Within PBEsol ΔSCF on r²SCAN+rVV10 geometries, a surface Ni atom (bonded to H and 9 Ni; level with the adsorbate-free surface's top heavy atom; one of 2 alike) beside the adsorbed product of the step N2H4 → NHNH2* + H* (N2H4 dissociates at a bond to H) on clean Ni(111) surface (surface coverage 1.20 nm⁻²) (remark: the product may have lower forms; about the mean of a spin-split line) is found to have a Ni 2p3/2 binding energy shift relative to the substrate peak of -0.20 eV.